{"formula": "H-terminated Si(100)-(2×1), one H per dimer atom", "case": "etch step (*Si)2(*SiH)SiF + H2O(g) → (*Si)(*SiH)SiF(OH) + *SiH (H2O breaking the Si-Si back bond), lateral cell area of 1.18 nm²", "xc": "transition-state theory on ωB97M-V//r2SCAN+rVV10", "remark": "r2SCAN+rVV10 missed its lab check on barriers", "log10 of the rate of crossing the barrier in s⁻¹ (from the gas at 1 Torr, per free site, 25 °C)": -16.7, "log10 of the rate of crossing the barrier in s⁻¹ (from the gas at 1 Torr, per free site, 250 °C)": -8.6, "log10 of the rate of crossing the barrier in s⁻¹ (from the gas at 1 Torr, per free site, 600 °C)": -4.1, "log10 of the rate constant of crossing the barrier in s⁻¹ (from the adsorbed state, 25 °C)": -12.7, "log10 of the rate constant of crossing the barrier in s⁻¹ (from the adsorbed state, 250 °C)": -2.4, "log10 of the rate constant of crossing the barrier in s⁻¹ (from the adsorbed state, 600 °C)": 3.1}
{"formula": "amorphous SiO2 surface bearing 4.1 OH per square nanometer", "case": "etch step (*O)3SiCl + HCl(g) → (*O)2SiCl2 + *OH (HCl breaking the Si-O back bond), Si center with bond distances of 1.61, 1.62 and 1.64 Å to O and 2.04 Å to Cl before reaction, 1.64 Å bond cleaved, 1.45 nm² simulation cell", "xc": "transition-state theory on HSE06-D3(BJ)//r2SCAN+rVV10 with a CCSD(T) cluster correction", "remark": "r2SCAN+rVV10 missed its lab check on barriers; one patch of a glass that a learned potential made; one site of one small amorphous model; the reference surface relaxed to a lower form; the surface is metastable, as it has a lower form", "log10 of the rate of crossing the barrier in s⁻¹ (from the gas at 1 Torr, per free site, 25 °C)": -17.6, "log10 of the rate of crossing the barrier in s⁻¹ (from the gas at 1 Torr, per free site, 250 °C)": -9.2, "log10 of the rate of crossing the barrier in s⁻¹ (from the gas at 1 Torr, per free site, 600 °C)": -4.6, "log10 of the rate constant of crossing the barrier in s⁻¹ (from the adsorbed state, 25 °C)": -14.7, "log10 of the rate constant of crossing the barrier in s⁻¹ (from the adsorbed state, 250 °C)": -3.4, "log10 of the rate constant of crossing the barrier in s⁻¹ (from the adsorbed state, 600 °C)": 2.6}